Task: estimate the r2SCAN result for InAu2La6 in Immm, #71.
Answer: nearest neighbours (Au–Au) 2.93 Å, nearest neighbours (La–Au) 2.98 Å and nearest neighbours (La–In) 3.37 Å

Task: estimate the r2SCAN result for ZnAuSr2 in Amm2, #38.
Answer: volume 30.3 Å³/atom